DFT results

## HgZn3Se3Te [P3m1]
MN15-L results
electron effective mass m*: 0.10 mₑ

## LiZrPdAl [F4̄3m]
mTASK results
electron effective mass m*: 1.09 mₑ

## MgBiSbF₈ [Cm]
r2SCAN+D3(BJ) results
electron effective mass m*: 1.87 mₑ

## Cd₂BeS₂Te [I4̄m2]
AK13 results
electron effective mass m*: 0.29 mₑ

## CsZnSbBrCl5 [P1]
r2SCAN results
electron effective mass m*: 1.42 mₑ

## MgNb₂O₆ [Amm2]
r2SCAN results
remark: doubtful
electron effective mass m*: 1.84 mₑ

## Ca₄O₄BrCl₃ [Cm]
r2SCAN+D3(BJ) results
remark: doubtful
electron effective mass m*: 1.32 mₑ

## Pb₂MgSnTe₄ [R3̄m]
r2SCAN results
electron effective mass m*: 0.17 mₑ

## SrOF [C2/m]
r2SCAN+D3(BJ) results
electron effective mass m*: 1.07 mₑ

## Mg₅Se₂STe₂ [Cm]
MS0 results
electron effective mass m*: 0.24 mₑ

## K₂TlPO₄ [I4̄2m]
PBEsol results
electron effective mass m*: 0.94 mₑ

## Mg₂AsN₃ [Cmc2₁]
PBEsol+D3(BJ) results
electron effective mass m*: 0.28 mₑ

## MgBeO2 [Cm]
r2SCAN results
electron effective mass m*: 0.44 mₑ

## Cu₂InGaS₄ [I4̄2m]
r2SCAN results
electron effective mass m*: 0.13 mₑ

## BaPbSe₂ [P4/mmm]
r2SCAN results
electron effective mass m*: 0.18 mₑ

## Ag₂CaCl₄ [C2/m]
r2SCAN results
electron effective mass m*: 0.45 mₑ

## ZnInGaTeS₃ [P1]
PBEsol results
electron effective mass m*: 0.16 mₑ

## AuCuGa2Se4 [I-4]
HSE06 results
electron effective mass m*: 0.08 mₑ

## RbTl₂NbSe₄ [I4̄2m]
TM results
remark: doubtful
electron effective mass m*: 0.99 mₑ

## Sc₂O₂S [P3̄m1]
r2SCAN+rVV10 results
electron effective mass m*: 0.78 mₑ

## GaAl4N5 [Immm]
SCAN results
electron effective mass m*: 0.55 mₑ

## Mg₅S₂Se₂Te [R3m]
TM results
electron effective mass m*: 0.24 mₑ

## Mg3Cd3SeTe5 [P3m1]
PBEsol+D3 results
electron effective mass m*: 0.13 mₑ

## Na₂ZrF₆ [P6̄2m]
PBEsol results
electron effective mass m*: 1.80 mₑ

## Ra3Sr3S2O4 [P-1]
r2SCAN+D3(BJ) results
electron effective mass m*: 0.54 mₑ

## K₃Na₃O₂S [Cm]
LDA results
electron effective mass m*: 0.32 mₑ

## AlInNb₂O₈ [Cm]
r2SCAN results
remark: doubtful
electron effective mass m*: 2.07 mₑ

## CuAlSeS [Pm]
optB88-vdW results
electron effective mass m*: 0.69 mₑ

## BaZrAs₂O₈ [P3̄m1]
mBJ results
remark: doubtful
electron effective mass m*: 0.94 mₑ

## RbHgF [P4/nmm]
r2SCAN results
electron effective mass m*: 0.26 mₑ

## LaGaIn2O6 [R-3]
r2SCAN+rVV10 results
electron effective mass m*: 0.36 mₑ

## Ca₃SeSiC₂ [Cmmm]
HISS results
electron effective mass m*: 0.30 mₑ